DFT results

* Cs$_{4}$Ta$_{3}$VN$_{8}$ (space group P$\bar{4}$): r2SCAN magnetic moment per atom 0.00 μB/atom
* Li$_{2}$CuSbSe$_{4}$ (space group I$\bar{4}$2m): PBEsol magnetic moment per atom 0.00 μB/atom
* Rb$_{6}$Cr$_{2}$Se$_{7}$ (space group C2): r2SCAN+rVV10 (remark: the magnetic order is undecided) magnetic moment per atom 0.27 μB/atom
* Er2Ru2Sn (space group C2/c): r2SCAN (remark: 4f moments left out) magnetic moment per atom 0.00 μB/atom
* Ba$_{2}$CaCu$_{2}$Si$_{2}$ (space group R$\bar{3}$m): rev-vdW-DF2 magnetic moment per atom 0.00 μB/atom
* NaSrGaO3 (space group Cc): r2SCAN magnetic moment per atom 0.00 μB/atom
* Ca$_{2}$SnS$_{4}$ (space group Pnma): r2SCAN magnetic moment per atom 0.00 μB/atom
* Y$_{2}$NiSi$_{3}$Se (space group Cmcm): r2SCAN magnetic moment per atom 0.00 μB/atom
* LaBi11W4Te4O42 (space group P1): r2SCAN+U magnetic moment per atom 0.00 μB/atom
* Sc$_{2}$Ga$_{5}$IrO$_{12}$ (space group P$\bar{1}$): r2SCAN magnetic moment per atom 0.00 μB/atom
* Li$_{2}$PbTeO$_{6}$ (space group C2): r2SCAN+rVV10 magnetic moment per atom 0.00 μB/atom
* NaLiLa$_{7}$Co$_{4}$Zn$_{4}$B$_{4}$ (space group I4mm): r2SCAN+rVV10 magnetic moment per atom 0.00 μB/atom